ωB97X-D3(BJ) predicts that gaseous NH2Br⁻ (doublet, in loosely held pieces, anion of: bromoamine) has a shortest d(N–H) of 1.027 Å and an interatomic distance d(N-Br) of 3.524 Å.